Calculated properties

We ran DFT-HSE06 on ScTaO4 (No. 109) and found that its calculated bandgap is 4.84 eV. We ran DFT-r2SCAN on Ti2CuBe2 (P4/mbm) and found that its calculated bandgap is 0.00 eV. When stibioclaudetite (SbAsO3) (No. 14) is calculated with r2SCAN+rVV10, the calculated bandgap is 3.78 eV. We ran G0W0 with spin-orbit coupling on ludwigite-type Mg2InO2(BO3) and found that its calculated bandgap is 6.16 eV. We ran DFT-HSE06 on BeGe2F6 (C2) and found that its calculated bandgap is 5.74 eV. When Hg2I2ClF (No. 8) is calculated with DFT-HSE06, the calculated bandgap is 2.88 eV. When Na5CuO2S (No. 123) is calculated with DFT-HSE06, the calculated bandgap is 3.13 eV. When Ba2NI (No. 166) is calculated with DFT-HSE06, the calculated bandgap is 1.92 eV.